Calculated properties

RPBE run on Cu₄Pd₁₂S₇ (110) surface (space group I-43m, cubic) finished: RPBE E_ads(H₂, molecular) = -0.40 eV